DFT results

Within DFT (PBEsol), titanium orthosilicate (space group P2, #3) (+1.5% (100) biaxial strain) is found to have an energy relative to the unstrained cell of 0.436 meV/atom and a mean in-plane stress, positive in tension of 0.683 GPa.
Cd4SSeTe2 (space group Pm) was studied in DFT (PBEsol), where its formation energy equals -0.4 eV per atom.
Within DFT (PBEsol), Y3TiO6 (space group P-62m, #189) (+2% (0001) biaxial strain) is found to have a volume of 17 Å³ per atom.
Al5YN6 (space group P4/mmm, #123) was studied in LDA (VWN), where its calculated band gap equals 0.5 eV.